DFT results

A sheet of Sc3SbTe6 was studied in HSEsol (remark: doubtful: it includes the strain energy of another functional's geometry), where its E_mix (reference: Sc2Te3 and Sb2Te3 sheets of the same type) equals -9.678 meV/atom.